| crystal | space group | case | functional | remark | result |
|---|---|---|---|---|---|
| Ga4HgP4Se | R3m | interstitial H (H_i), growth conditions giving the lowest defect formation energy | r2SCAN with HSE06 band edges | - | ΔH_f (E_F = E_VBM + E_g/2) 1.64 eV |
| ZnMg3O4 | P-43m | - | r2SCAN with HSE06 band edges | only lower bounds | p-type limit of E_F − E_V 0.27 eV; n-type pinning energy below the conduction band minimum -1.09 eV |
| IrGaS (011) surface | Pmn21 | outermost layer a half layer of Ga, subsurface S and, on the other side, outermost layer a half layer of Ga, subsurface S and Ir | r²SCAN | - | surface energy γ̄ (mean of top and bottom surfaces) 1.41 J/m^2; mean surface stress (f_xx + f_yy)/2 (tension positive) 0.2 N/m |
| YGG (Ga5Y3O12) | - | O-site N (N_O) | r2SCAN with HSE06 band edges | further charges may be stable | unpaired electron number in the q = +3 state 2; unpaired electron number in the q = +2 state 1; unpaired electron number in the q = 0 state 1; unpaired electron number in the q = -1 state 0.00 |
| TaRhGe | Pnma | dilute Ga solute | r²SCAN | it replaces Ge | solution energy at the solubility limit 0.45 eV; volume change 0.2 Å³ per solute atom |
| Magnéli phase V6O11 (001) surface | - | outermost layer O, subsurface O and 2 V | r²SCAN | - | mean in-plane tensile surface stress -0.1 N/m |
| antiperovskite SnBa3O | - | neutral Sn vacancy defect (Vac_Sn), Sn-rich conditions | r2SCAN+rVV10 | - | E_f (unrelaxed) 3.91 eV |
| HfBaTe3 (001) surface | Pnma | outermost layer Te, subsurface Ba | r2SCAN+rVV10 | - | surface energy γ 0.54 J/m^2 |
| CuAu-I ordered GaInAs2 | - | In-site Sn paired with an As vacancy defect (Sn_In–Vac_As), chemically ordered alloy | HSE | - | E_bind (Fermi energy at the valence band edge, positive means attraction) -0.04 eV; E_bind (Fermi energy at mid-gap, positive means attraction) -0.04 eV; E_bind (Fermi energy at the conduction band edge, positive means attraction) 0.11 eV; E_bind (neutral pair from neutral constituents, positive means attraction) 0.11 eV |
| Zr5Te4 | I4/m | dilute Fe solute | r²SCAN | it replaces Zr | solution energy at the solubility limit 1.16 eV; volume change -8.0 Å³ per solute atom; μ_solute 2.8 Bohr magnetons |
| C6H8Cl2O4Pb2 | P21/c | (001) surface, ending in Cl (out of HOCl) over PbH (out of PbHCO), half a plane of H, HCl (out of HOCl), O (out of HOCl), half a plane of H, CO (out of PbHCO), C, C, C, C, PbHCO, 2 H, HOCl, HO (out of HOCl) and 2 H, from the bulk band edges | HSE | - | conduction band minimum below the vacuum level 2.94 eV |
| Ag2BeSiSe4 | I-4 | P on Si's site | r2SCAN with HSE06 band edges | - | E(0/1+) - E_VBM 1.47 eV; E_CBM - E(0/1+) 0.97 eV; E(1-/0) - E_VBM 1.75 eV; E_CBM - E(1-/0) 0.69 eV |
| monoclinic HfO2 | - | O-site N (N_O) | r²SCAN | the host may rearrange around N_O(+6); N_O(+6) may not be converged; N_O(+5) may not be converged | E(5+/6+) - E_VBM -0.72 eV |
| CaBaAs2 (10-11) surface | P-6m2 | outermost layer a half layer of As, subsurface Ba, from the bulk band edges | r2SCAN+rVV10 | - | ionization potential (IP) 3.63 eV |
| Bi2Y6SbTe3 (001) surface | C2/m | outermost layer Bi, subsurface Y and, on the other side, outermost layer Y, subsurface Te | r2SCAN+rVV10 | - | surface energy γ̄ (mean of top and bottom surfaces) 1.21 J/m^2; mean surface stress (f_xx + f_yy)/2 (tension positive) 0.9 N/m |
| EuAl2 | Fd-3m | (110) surface, ending in half a plane of Al over EuAl | r²SCAN | - | Δz of surface Al (positive away from the slab center) -0.23 Å |
| half-Heusler BiNiTm (100) surface | - | outermost layer TmBi, subsurface Ni, from the bulk band edges | r²SCAN | 4f levels left out | conduction band minimum below the vacuum level 3.12 eV |
| Ag2O3 | Fdd2 | F on O's site, site 8a at 0 0 0.09, in equilibrium with the phases into which the crystal would decompose | r2SCAN with HSE06 band edges | further charges may be stable | ΔH_f (E_F = E_VBM + E_g/2) -0.27 eV |
| ZnC4N2S4O8F12 (10-1) surface | P21/c | outermost layer F (out of OF), subsurface F (out of NF), C, F, O, SF, O, N (out of NF), CF, O (out of OF), F, O, S, Zn, S, O, F, OF, CF, NF, C, O, F, SF, O, O, SF, F, O, C, NF, CF, OF and F, from the bulk band edges | r2SCAN+rVV10 | - | conduction band minimum below the vacuum level 1.81 eV |
| SnMgP2 | I-42d | antisite Sn on the P sublattice (Sn_P) | r2SCAN with HSE06 band edges | - | unpaired electron number in the q = 0 state 1; unpaired electron number in the q = -1 state 0.00 |
| Zn3CdTe4 | P-43m | antisite Cd on the Zn sublattice (Cd_Zn), growth conditions giving the lowest defect formation energy | r2SCAN+rVV10 with HSE06 band edges | - | ΔH_f (E_F = E_VBM + E_g/2) 0.02 eV |
| Sr3Si4P6 (001) surface | P21/m | outermost layer 2 P, subsurface Sr, from the bulk band edges | HSE | - | conduction band minimum below the vacuum level 3.71 eV |
| Ca3SrTe4 (221) surface | Cmmm | outermost layer SrCaTe2, subsurface Ca2Te2, from the bulk band edges | HSE | - | ionization potential (IP) 4.83 eV |
| SnSiSe3 | P21/c | antisite Se on the Sn sublattice (Se_Sn) | r2SCAN+rVV10 with HSE06 band edges | further charges may be stable | zero-phonon line energy E_ZPL for capture of an electron by the defect with charge +2 1.97 eV; Franck-Condon shift d_FC for capture of an electron by a center of charge +2 0.37 eV; average phonon energy for electron capture in charge state +2 22 meV; classical energy barrier to non-radiative electron capture by the defect in charge state +2 1.75 eV; photoluminescence peak energy for radiative recombination of a conduction-band electron with the defect in charge state +2 1.60 eV; emission bandwidth at 300 K for electron capture by a center of charge +2 0.33 eV |